DFT results

compound & case & method & remark & isotropic ⁷³Ge hyperfine constant [MHz] & b(⁷³Ge) (hyperfine tensor with A∥ = a + 2b) [MHz] \\
\hline
zinc blende SiGe & missing germanium atom, an ordered alloy, charge -3, spin 1/2, about C2v symmetry, nucleus: Ge with 4 Si at 2.40 to 2.43 Å, 6.51 Å from the atom with the most spin, mean of 2 alike & PBEsol on HSE06 geometries & a lower, rearranged state exists; the state is in doubt; the isotropic part lacks core polarization & -3.56 & -0.91 \\